brannerite-type UTi<sub>2</sub>O<sub>6</sub> by r2SCAN meta-GGA (remark: doubtful) -> D(E) averaged from about 0.4 eV below to about 0.4 eV above E<sub>F</sub> 0.390 states/eV per atom, spin polarisation near the Fermi level 67.79 %
Ti<sub>2</sub>Nb<sub>2</sub>GaC<sub>3</sub> in P6<sub>3</sub>/mmc, no. 194, Zr<sub>Ti</sub> defect, 25% Zr doping by BEEF-vdW -> D(E) averaged from about 0.4 eV below to about 0.4 eV above E<sub>F</sub> 0.455 states/eV per atom
CeCo3B2 (cerium cobalt boride) in No. 191 by r2SCAN meta-GGA -> D(E) averaged from about 0.4 eV below to about 0.4 eV above E<sub>F</sub> 0.672 states/eV per atom
Hf<sub>2</sub>ZrCu<sub>5</sub> in I4/mmm, no. 139 by r2SCAN meta-GGA -> D(E) averaged from about 0.4 eV below to about 0.4 eV above E<sub>F</sub> 0.557 states/eV per atom, excess enthalpy over a mechanical mixture of P4/mmm Zr<sub>3</sub>Cu<sub>5</sub> and P4/mmm Hf<sub>3</sub>Cu<sub>5</sub> -1.656 meV/atom
Ti<sub>4</sub>ZnInN<sub>2</sub> in P-6m2, no. 187, S<sub>N</sub> defect, substituted fraction x = 1/8 by DFT-LDA -> D(E) averaged from about 0.4 eV below to about 0.4 eV above E<sub>F</sub> 0.518 states/eV per atom
Ta<sub>2</sub>NbMoCo<sub>2</sub> in Fmm2, no. 42 by AM05 -> D(E) averaged from about 0.4 eV below to about 0.4 eV above E<sub>F</sub> 0.970 states/eV per atom
Sr<sub>3</sub>Ag<sub>11</sub> in C2/m, no. 12, La<sub>Sr</sub> defect (16-fold site), substituted fraction x = 1/6 by optPBE-vdW -> D(E) averaged from about 0.4 eV below to about 0.4 eV above E<sub>F</sub> 0.364 states/eV per atom
NbPtPd<sub>4</sub> in Cmmm, no. 65, neutral V<sub>Nb</sub> defect, supercell of 36 atoms by r2SCAN+D3(BJ)-ATM (remark: doubtful: the average over energy may be far from the value at the Fermi level itself, and can even change the other way) -> D(E) averaged from about 0.4 eV below to about 0.4 eV above E<sub>F</sub> 0.707 states/eV per atom